* (11-20) rhombohedral intermetallic PtPdNi2 surface (R-3m, #166), 6.7 Å film: DFT-PBEsol D(E) averaged from about 0.2 eV below to about 0.2 eV above EF 1.574 states/eV per atom, spin polarisation near the Fermi level -64.26 %, maximum local spin moment 0.889 μB
* WMoS3Se (Cm), sheet, 1 layer: EV93 (remark: doubtful) ionization potential 5.46 eV
* rhombohedral Zr2WTi2C5 (zirconium tungsten titanium carbide) (R3m, #160), Al_Zr (site 1 of 2), 1 in 8: r2SCAN+SOC D(E) averaged from about 0.4 eV below to about 0.4 eV above EF 0.216 states/eV per atom
* LaZrPd2Sb2 (P-3m1): DFT-r2SCAN average volume per atom 22.7 A^3/atom
* Cd5S3Se2 (C2), neutral Cd vacancy (site 3 of 3), 30-atom cell, from the pure elements: WC (remark: doubtful: it includes the strain energy of another functional's geometry) E_form 4.02 eV
* hexagonal intermetallic ZrPdSn (P63/mmc, #194), V_Sn^{×}, 36-atom cell, from the pure elements: DFT-HSE06 (remark: doubtful: it includes the strain energy of another functional's geometry) E_form 2.18 eV
* orthorhombic intermetallic BaCa2Au2 (Cmc21, #36): r2SCAN+SOC (remark: doubtful) D(E) averaged from about 0.2 eV below to about 0.2 eV above EF 0.651 states/eV per atom
* (100) monoclinic intermetallic CoPdNi surface (C2/m, #12), 10.6 Å film: DFT-HSE06 calculated band-gap energy 0.00 eV